DFT results

| Formula | Symmetry | System | Theory | Remark | Result |
|---|---|---|---|---|---|
| fluorinated monoclinic HfO2(001) surface with 7.6 bridging F atoms per nm² | - | surface Hf atom (bonded to 4 O and 2 F, and to N of the adsorbate; 0.9 Å below the adsorbate-free surface's top heavy atom) beside reacted trisilylamine (split into H6NSi2 (on Hf) and SiH3 (on O)), adsorbate coverage of 0.95 per nm² | PBEsol ΔSCF on r2SCAN+rVV10 geometries | its lab check passed, but had no case like this; one of several forms of this termination; the surface is metastable, as it has a lower form; its calibration, in a metal, may not carry over; other products may be lower; less sure for a transition metal in a compound | BE(Hf 4f7/2) relative to E_vac of the surface prior to adsorption (single-line experimental calibration) 22.38 eV |
| GaAs | - | vacancy–H defect pair (Vac(As)–H(i)), net moment 0 μB in the 0 state and 1 μB in the -1 state, metastable atomic configuration in the 0 and -1 states | HISS | one charge is never the lowest (negative U); from an extrapolated curve; such values missed their lab check | ΔE_rel at q = -1, initial geometry q = 0 0.51 eV; electron–phonon coupling strength (Huang–Rhys factor) in charge state -1, from the geometry of charge state 0 36 |
| a-In-Ga-O (cation ratio In:Ga = 1:5) | - | O atom (bonded to 3 Ga; 2.83 Å from the defect) at an O vacancy with one H 2.8 Å away (charge -1; as H on metal; the missing O was bonded to 3 Ga; the metals nearest to the vacant site are Ga at 1.5 Å, Ga at 1.7 Å, Ga at 2.2 Å, Ga at 3.2 Å and Ga at 3.3 Å) | r²SCAN | such values missed their lab check; a learned potential made the glass; metals trap two of the electrons, and in HSE06 such forms are almost never as stable as charge +1 | oxygen-17 quadrupolar coupling C_Q 5.24 MHz; quadrupolar asymmetry parameter ηQ 0.64 |
| α-quartz SiO2(10-10) with 7.6 vicinal silanols per nm² | - | ordered monolayer of the silanetriol C4H12O3Si (O-H* + R-Si(OH)3 → O-Si(OH)2R* + H2O, R = butyl), molecular coverage 3.82 nm⁻², 1 per periodic cell | BEEF-vdW on rev-vdW-DF2 geometries | not checked against measurements; the silanes aren't cross-linked | energy change per molecule on reaction of the gas with the uncoated surface (negative if energy is released) -0.57 eV |
| amorphous In-Zn oxide (In:Zn = 1:2) | - | O atom (bonded to 3 In and 1 Zn at 2.00 to 2.20 Å), defect-free, quenched sample 4 | r2SCAN with semicore states | such values missed their lab check; a learned potential made the glass; the sign means little, as η is near 1 | oxygen-17 quadrupolar coupling C_Q 2.06 MHz |
| cyclo[C(CH2CH3)(SiI3)CHCHCHCH] adsorbed on Ni/Si-terminated NiSi(010) (axes b < a < c) | - | - | optB88-vdW//rev-vdW-DF2 | the same calculation in rev-vdW-DF2 missed its lab check on binding energies | ΔG of adsorption at 200 °C and a pressure of 10 Pa, harmonic adsorbate model -0.52 eV; ΔG of adsorption at 300 °C and a pressure of 10 Pa, harmonic adsorbate model -0.17 eV; ΔG of adsorption at 400 °C and a pressure of 10 Pa, harmonic adsorbate model 0.17 eV |
| RuTi | Pm-3m | Cl trapped at a vacancy of Ru, Cl next to 4 Ti and 1 Ru | r²SCAN | not checked against measurements | Eb of interstitial Cl to the vacancy (no ZPE, Eb > 0 for attraction) 4.60 eV; Eb of interstitial Cl to the vacancy (with ZPE, Eb > 0 for attraction) 4.62 eV |
| hydrogen-covered (000-1) surface of 4H-SiC | - | reaction NH2(g) + H* → NH3(g) (abstraction by a radical) at a surface C atom, in-plane supercell area of 0.98 nm² | r2SCAN+rVV10 | its k-points omit Γ, so the gap may be too wide | E_HOMO (slab, vs. vacuum, before reaction) -4.18 eV; lowest unoccupied eigenvalue of the slab prior to the step (E_vac = 0) -0.94 eV; vacuum-referenced highest occupied level of the reacted slab once any volatile product has desorbed -4.28 eV |
| surface reaction CHCHCC* → C2H2* + C2* on C54 TiSi2(131) (Si/Ti termination, a < b < c setting) | - | - | optB88-vdW//rev-vdW-DF2 | the same calculation in rev-vdW-DF2 missed its lab check | energy barrier for the surface reaction from the adsorbed initial state 1.83 eV |
| HfN | Fm-3m | vacancy-assisted Mg migration, substitutional on the Hf site, paired with V_Hf | RPBE on r2SCAN geometries | the same calculation in r2SCAN missed its lab check | Ea for diffusion at constant cv 4.09 eV |
| α-Al2O3 | R-3c | C on O's site next to C on O's site, charge -1, spin 1/2, about C1 symmetry, nucleus: Al with 5 O at 1.85 to 2.05 Å and 1 C at 1.94 Å, 1.94 Å from the atom with the most spin | HSE | the isotropic part lacks core polarization | isotropic hyperfine parameter a for ²⁷Al -20.5 MHz; ²⁷Al anisotropic hyperfine constant b (A∥ = a + 2b) 2.04 MHz |
| borophosphosilicate glass with three B and two P to 14 Si (modelled as Si28B6P4O75) | - | reaction B-O + HBr → B-Br + H-O of one molecule with one B-O bond, at one 1.38 Å bond picked for a low transition state, with the attacked B bonded to 3 O, and the leaving O to 1 B and 1 Si at an angle of 127° to the bond | PBE0-D3(BJ) on r2SCAN+rVV10 geometries | the same calculation in r2SCAN+rVV10 missed its lab check on reaction energies; the glass is a bond-switching model | ΔE_rxn (vs. free molecule + empty glass, negative = favourable) 0.06 eV |
| clean platinum (111) surface | - | ordered monolayer of the alcohol C12H26O (R-OH → RO* + ½ H2, R = dodecyl), molecular coverage 3.75 nm⁻², 1 per periodic cell | optB88-vdW on rev-vdW-DF2 geometries | not checked against measurements | energy change per molecule on reaction of the gas with the uncoated surface (negative if energy is released) -1.06 eV |
| N on O's site near the interface of amorphous HfO2 on amorphous In2O3 | - | 0.6 Å into the amorphous In2O3 from interface 1 | HSE | one site in one model; one charge is only metastable; the glass itself may hold the carrier; includes a wider rearrangement of the stack; this method missed its lab check | (+4/+3) charge transition level above the VBM of amorphous In2O3 2.36 eV; (+2/+1) charge transition level above the VBM of amorphous In2O3 2.49 eV; (+2/-1) charge transition level above the VBM of amorphous In2O3 2.26 eV; (+1/0) charge transition level above the VBM of amorphous In2O3 2.08 eV |
| HF2⁻-induced rupture of the Si–Si bond in the model SiGe cluster Si(OH)3-Si(SiH3)2GeH3 in water | - | microsolvated by 3 extra waters, 1 mol/L etchant, associative route | ωB97M-V/SMD//B3LYP-D4 | this method missed its lab check; the change with temperature is unreliable | activation free energy at 80 °C (largest rise from the reactants or any earlier minimum) 44.9 kJ/mol; log10 of the Eyring rate constant per bond (s⁻¹) at 80 °C and 1 M etchant 6.2 |
| wet-etch step in which aqueous HF2⁻ and NH4⁺ together break the Ge-Si bond of the SiGe model Ge(SiH3)2(OH)-SiH3 | - | 3 extra explicit H2O, preassociated etchant at 1 mol/L, alternative to the lowest path found, direct route, no adduct | ωB97M-V/SMD//B3LYP-D4 | this method missed its lab check; ωB97M-V's barriers for Ge and SiGe are far above those from measured etch rates | activation free energy at 25 °C (largest rise from the reactants or any earlier minimum) 160.9 kJ/mol |
| Ni3Si | Pm-3m | Sc substituting for Si (Sc(Si)) | r²SCAN | not checked against measurements | heat of solution of scandium (references: bulk Sc and bulk Si) 0.67 eV |
| bixbyite In2O3 | Ia-3 | Tc substituting for In (Tc(In)), charge +1, spin 3/2, on the In site with 6 O at a mean 2.18 Å, about S6 symmetry, nucleus: O with 4 In at 2.12 to 2.23 Å, 4.08 Å from the atom with the most spin, mean of 6 alike | DD-PBE0 on HSE06 geometries | - | ¹⁷O isotropic hyperfine coupling constant -1.88 MHz; ¹⁷O dipolar hyperfine coupling T (A∥ = a_iso + 2T) -0.32 MHz; CQ(¹⁷O) -1.26 MHz; ∫(ρ↑ − ρ↓) dV over the atom's Voronoi cell 0.009 electrons |
| W on Zn's site with added H near the interface of amorphous Al2O3 on amorphous InGaZn4O7 | - | 6.9 Å into the amorphous InGaZn4O7 from interface 1 | r²SCAN | one site in one model; one charge is only metastable; the glass itself may hold the carrier; a lower state of another sort isn't counted; not checked against measurements | (+4/+3) charge transition level above the VBM of amorphous InGaZn4O7 1.53 eV |
| homogeneous gas-phase protolytic reaction between ScBr3 and PH3 producing Sc(PH2)Br2 and HBr | - | - | ωB97X-D3(BJ) | - | reaction entropy change ΔS at 298 K and a pressure of 1 bar 23.6 J/(mol K); ΣZPE(products) − ΣZPE(reactants) -8.4 kJ/mol |
| amorphous indium gallium zinc oxide with an atomic ratio of In:Ga:Zn = 2:3:1 | - | In atom (bonded to 6 O; 3.92 Å from the defect) at interstitial H (charge +1; as a hydroxyl; nearest metals Ga at 2.5 Å, In at 2.6 Å, In at 2.8 Å, In at 2.8 Å and In at 3.1 Å) | r²SCAN | not checked against measurements; a learned potential made the glass; without the cell's charged background, about 0.2 eV higher per unit of positive charge; with the core hole its sign may differ | In 1s binding energy shift in the initial-state approximation, relative to the In mean in the pristine film 0.32 eV; initial-state In 1s core-level binding energy shift relative to the same atom in the defect-free structure 0.06 eV |
| additional Ar atom in a-WSi2 | - | ground-state site, average across supercells | r²SCAN | a most stable site has a host atom moved to another place, and a lower one may have been missed; a learned potential made the glass | first-neighbour distance of Ar 2.65 Å; number of nearest neighbours of Ar 13 |
| amorphous In-Ga-Zn oxide (In:Ga:Zn = 1:1:4) | - | O atom (bonded to 1 Ga and 3 Zn at 1.83 to 2.46 Å), defect-free, quenched sample 6 | r2SCAN with semicore states | such values missed their lab check; a learned potential made the glass | oxygen-17 quadrupolar coupling C_Q 4.26 MHz |
| CuInP2S6-type monolayer of CuGaP2S6 in its polar form | - | the polar form is taken with its dipole pointing up, doped by two symmetric gates, carriers at 300 K, atoms held fixed, steps are vacuum above minus below, each extrapolated to the plane midway between the outermost atoms | GGA-PBEsol | not checked against measurements | Δφ (10×10¹³ holes/cm²) 463.3 mV; Δφ (3×10¹³ holes/cm²) 451.5 mV; Δφ (1×10¹³ holes/cm²) 444.9 mV; electrostatic potential step without doping 439.4 mV; potential step at an n-type carrier density of 1×10¹³ cm⁻² 429.4 mV; potential step at an n-type carrier density of 3×10¹³ cm⁻² 410.1 mV |